Compound & Symmetry & Method & Result \\
\hline
monoclinic CoGe$_2$Y$_2$ & C2/m & r2SCAN & ρ × λ (worst axis) 58.5 ×10⁻¹⁶ Ω m²; spin polarisation of the current 23 % \\
rhombohedral Y$_2$Zn$_{17}$ & R$\bar{3}$m & r2SCAN & ρ × λ (worst axis) 20.6 ×10⁻¹⁶ Ω m² \\
orthorhombic Mg$_9$Sr$_3$Zn$_2$ & Immm & r2SCAN & ρ × λ (worst axis) 21.9 ×10⁻¹⁶ Ω m² \\
rhombohedral Al$_3$Ga$_6$Zn$_2$ & R$\bar{3}$m & r2SCAN & ρ × λ (worst axis) 11.1 ×10⁻¹⁶ Ω m² \\
orthorhombic HfSi & Cmcm & r2SCAN & ρ × λ (worst axis) 24.6 ×10⁻¹⁶ Ω m² \\
orthorhombic LiNb$_2$O$_4$ & Pnnm & r2SCAN & ρ × λ (worst axis) 150 ×10⁻¹⁶ Ω m²; spin polarisation of the current -9 % \\
monoclinic Ir$_2$MgY$_2$ & C2/c & r2SCAN & ρ × λ (worst axis) 41.7 ×10⁻¹⁶ Ω m² \\
orthorhombic Ni$_4$Sc$_2$Zn$_3$ & Cmce & r2SCAN & ρ × λ (worst axis) 30.5 ×10⁻¹⁶ Ω m² \\
rhombohedral Mg$_2$Y$_2$Zn$_{15}$ & R$\bar{3}$m & r2SCAN & ρ × λ (worst axis) 21.1 ×10⁻¹⁶ Ω m² \\
hexagonal InMg$_4$Pd$_2$ & P6$_3$/mmc & r2SCAN & ρ × λ (worst axis) 17.1 ×10⁻¹⁶ Ω m² \\
orthorhombic Ag$_4$AuPd$_3$ & Immm & r2SCAN & ρ × λ (worst axis) 14.0 ×10⁻¹⁶ Ω m² \\
tetragonal La$_3$PtTe$_2$ & I4/mmm & r2SCAN+rVV10 & ρ × λ (worst axis) 64.5 ×10⁻¹⁶ Ω m²; spin polarisation of the current -1 % \\